{"formula": "trigonal B4Al2PSb5", "sg": "P3m1", "xc": "HSE", "average DOS within approximately ±0.4 eV of the Fermi level [states/eV per atom]": 0.086}
{"formula": "tetragonal Cu4S3", "sg": "I4_1/amd", "xc": "MS-B86bl", "remark": "doubtful: the average over energy may be far from the value at the Fermi level itself, and can even change the other way", "average DOS within approximately ±0.4 eV of the Fermi level [states/eV per atom]": 0.416}